Calculated properties

compound; symmetry; functional; result
As1 Ca1 Co6 Hf6 Pt1 Sb7 Ti1; R3m; Boltzmann equation in the hybrid HSE06; "off-diagonal fraction κOD/κL at room temperature from phonon Boltzmann transport at the HSE06 level 3.84 %; mean fractional phonon linewidth ⟨Γ/ω⟩ at room temperature from HSE06 0.6 %"
Al1 B1 Ge1 O6 Sr1; R-3; Boltzmann equation in the hybrid HSE06; "off-diagonal fraction κOD/κL at room temperature from phonon Boltzmann transport at the HSE06 level 5.01 %; ratio of the largest to the smallest principal lattice thermal conductivity at room temperature calculated with the HSE06 hybrid functional 3.6; phonon thermal conductivity κph at room temperature in the direction of poorest heat conduction, calculated with HSE06 2.78 W/(m K); mean fractional phonon linewidth ⟨Γ/ω⟩ at room temperature from HSE06 1.4 %; mean phonon thermal conductivity at room temperature from Boltzmann transport with the HSE06 hybrid functional 7.66 W/(m K)"